## CuLi<sub>5</sub>F<sub>8</sub> in R-3m, #166
r²SCAN results
in-plane (ab) hole effective mass: 5.3 m_e
hole eff. mass (c direction): 10 m_e

## BeZn<sub>2</sub>O<sub>3</sub> in Imm2, #44
r²SCAN results
a-axis hole mass m<sub>h</sub>,a: 0.57 m_e
hole eff. mass (c direction): 2.1 m_e
m<sub>h</sub>* along b: 17 m_e